With GAM, we obtain for Au3CuBa4As4 in Imm2 (remark: doubtful: it includes the strain energy of another functional's geometry) a BaCuAs–BaAuAs mixing energy (P63/mmc endmembers as reference) of 3.729 meV per atom.